Simulation summary

When the surface reaction (CH3)2NNH2* → CH3N(CH2)NH2* + H* over Ru(0001) in the presence of 2.5 adsorbed acac groups per nm² (1.59 nm² cell, acac: acetylacetonate) is calculated with rev-vdW-DF2, the C-H separation at the saddle point for the dissociating bond is 1.46 angstrom, the rigid-slab imaginary frequency at the first-order saddle point, given as a positive number is 979 cm^-1, the q_Bader(ads) at the TS is 0.09 e and the zero-point energy contribution to the forward activation barrier is -0.15 eV.

When the reaction Ir(EtCp)(cod)* + O* → Ir(cyclo[CH2CH2CHCHCH2CHCHCH])(EtCp)* + OH* on Ir(100) (cod: 1,5-cyclooctadiene) is calculated with rev-vdW-DF2, the C-H separation at the saddle point for the dissociating bond is 1.36 angstrom, the H–O distance in the transition state, forming bond is 1.35 angstrom, the rigid-slab imaginary frequency at the first-order saddle point, given as a positive number is 1487 cm^-1, the q_Bader(ads) at the TS is -0.22 e and the zero-point energy contribution to the forward activation barrier is -0.17 eV.